Calculations on a surface Ti atom (bonded to 6 O; 1.4 Å below the adsorbate-free surface's top heavy atom) beside reacted XeF2 (split into Xe (with no bond to the surface) and 2 × F (on Ti)) on hydroxylated anatase TiO2(001), with 4.7 terminal OH per nm² (coverage 0.78 per nm²) with r2SCAN on r2SCAN+rVV10 geometries (remark: the real surface's full reconstruction is left out; other products may be lower) yield a Bader charge of Ti (ground state) of 2.27 e and a Bader charge of Ti (with the core hole, counting its charge) of 2.06 e.

Calculations on vacancy-mediated Ti diffusion in IrO2 (iridium oxide) (P4_2/mnm) (Ir-site substitutional–vacancy pair, vacancy also on the Ir site) with r2SCAN meta-GGA yield a Bader charge of Ti (in the lowest state) of 2.29 e, a magnetic moment of Ti (in the lowest state) of 0 μB, a relaxation volume (in the lowest state) of -2.6 Å³ and a shortest Ti-O distance (in the lowest state) of 1.79 Å.

With r2SCAN meta-GGA, we obtain for a Ti atom (bonded to 5 N at 2.11 to 2.16 Å and 1 Si at 2.78 Å; 1.9 Å from the defect's centre; in the electrode's outer plane) at an O vacancy (1.9 Å into the amorphous SiO2 from the electrode's outer plane) in a stack of amorphous SiO2 sandwiched between TiN(001) electrodes with 1.7 additional O atoms/nm² (remark: one small model of the interface) a Bader charge of Ti (ground state) of 1.85 e.

With r2SCAN on r2SCAN+rVV10 geometries, we obtain for a Ti atom (in C4H12N2Ti; bonded to 2 N, and to 3 W of the surface) of the adsorbed product of the step Ti(NMe2)3* → Ti(NMe2)2* + NMe2* (earlier: Ti(NMe2)4 dissociates at its bond to NMe2) on pristine W(110) (0.88 nm⁻² coverage) (remark: the product may have lower forms) a Bader charge of Ti (ground state) of 1.46 e, a Bader charge of Ti (with the core hole, counting its charge) of 1.05 e and an adsorbate's gain of Bader electrons with the core hole (which overstates the charge transfer) of 1.26.

With r2SCAN on r2SCAN+rVV10 geometries, we obtain for a surface Ti atom (bonded to 5 N, and to I of the adsorbate; level with the adsorbate-free surface's top heavy atom) beside reacted HI (split into I (on Ti) and H (on Ti)) on clean TiN(100) surface (0.86 nm⁻² coverage) (remark: other products may be lower) a Bader charge of Ti (ground state) of 1.86 e and a Bader charge of Ti (with the core hole, counting its charge) of 1.48 e.

With r2SCAN on r2SCAN+rVV10 geometries, we obtain for a Ti atom (in I2Ti; bonded to 2 I, and to 2 O of the surface) of the adsorbed product of the step O-H* + O-TiI3* → (O)2TiI2* + HI (earlier: TiI4 binds at O-H and loses I as HI) on amorphous SiO2 with 4.1 OH per nm² (coverage 0.69 per nm²) (remark: one small patch, and a learned potential made the glass; the surface is metastable, as it has a lower form; the product may have lower forms) a Bader charge of Ti (ground state) of 2.00 e, a Bader charge of Ti (with the core hole, counting its charge) of 1.71 e and an adsorbate's gain of Bader electrons with the core hole (which overstates the charge transfer) of 0.48.

With r2SCAN on r2SCAN+rVV10 geometries, we obtain for a surface Ti atom (bonded to 2 H and 9 Ti, and to C of the adsorbate; 0.2 Å above the adsorbate-free surface's top heavy atom; one of 2 alike) beside reacted SiMe3(NHSiMe3) (split into C6H12NSi2 (on Ti) and 7 × H (on Ti)) on bare Ti(0001) (coverage 0.84 per nm²) (remark: other products may be lower) a Bader charge of Ti (ground state) of 0.80 e, a Bader charge of Ti (with the core hole, counting its charge) of 0.19 e and a range of the initial-state Ti 2p3/2 shifts over the like atoms (highest less lowest) of 0.19 eV.

With r2SCAN on r2SCAN+rVV10 geometries, we obtain for a surface Ti atom (bonded to 8 Si, and to C and Ru of the adsorbate; level with the adsorbate-free surface's top heavy atom; one of 2 alike) beside intact adsorbed RuCp2 on clean C54-TiSi2(001) slab (0.64 nm⁻² coverage) (remark: the thin slab distorts; the surface is metastable, as it has a lower form; partly dissociated, with a bond stretched by over 18%; a bond of the surface opens) a Bader charge of Ti (ground state) of 1.32 e, a Bader charge of Ti (with the core hole, counting its charge) of 0.91 e and a range of the initial-state Ti 2p3/2 shifts over the like atoms (highest less lowest) of 0.30 eV.

Calculations on the Lu-Ti pair (Lu_Hf–Ti_Hf) in monoclinic hafnium oxide (P2_1/c) (charge -1, atom: Ti with 7 O at 1.83 to 2.41 Å, part of the defect) with r2SCAN meta-GGA yield a Bader charge of Ti (ground state) of 2.31 e.